{"formula": "Fe5Ir7", "sg": "Cmmm", "xc": "r²SCAN", "magnetization M [μ_B/atom]": 0.18}
{"formula": "α-quartz-type BeF2", "xc": "r²SCAN", "G-modulus [GPa]": 25, "E-modulus [GPa]": 56}
{"formula": "GeHgTe", "sg": "P3m1", "xc": "r2SCAN+rVV10", "bulk modulus B [GPa]": 24}
{"formula": "Mn6Co5Ga", "sg": "Cmmm", "case": "(001) surface", "xc": "r²SCAN", "E_surf [J m⁻²]": 2.00}